{"formula": "aqueous Si(OH)2F-F + H2O reaction (Si-F cleavage)", "case": "3 further explicit waters, in pure water, associative path", "xc": "DLPNO-CCSD(T)/CBS//B3LYP-D4 plus ωB97M-V/SMD solvation", "remark": "this method missed its lab check; the change with temperature is unreliable", "log10 of the per-bond transition state theory rate in s⁻¹ at 80 °C in pure H2O": 2.6, "log10 of the per-bond transition state theory rate in s⁻¹ at 160 °C in pure H2O": 2.9}